Q: What does r2SCAN+rVV10 give for GaHgCl3 in P2_1, No. 4?
A: The effective mass of holes in the a direction is 0.92 mₑ, the effective mass of holes in the b direction is 6.0 mₑ and the effective mass of holes along c* is 30 mₑ.